Simulation summary

Compound, Space group, Functional, Remark, Result
LiSc2O3H, Immm, RPA@r²SCAN, doubtful: it includes the strain energy of another functional's geometry, formation energy per atom -2.64 eV per atom
ordered Mg2In0.5Ga0.5PN4, #6, r2SCAN meta-GGA, -, electron effective mass m* 0.30 m0